Computed values

Task: estimate the rev-vdW-DF2 result for solid Ga(C3H9As)Br3 (C3H9As has SMILES C[As](C)C) (molecular crystal, sp. gr. P21/m, Z(primitive) = 2).
Answer: D_calc 2.747 g/cm3, unique-axis lattice constant 10.666 Å and lowest zone-center optical phonon frequency 14 1/cm

Task: estimate the rev-vdW-DF2 result for crystalline V(C5H5)2 (molecular crystal, sp. gr. P21/c, Z(primitive) = 2).
Answer: D_calc 1.494 g/cm3, unique-axis lattice constant 8.300 Å and lowest zone-center optical phonon frequency 39 1/cm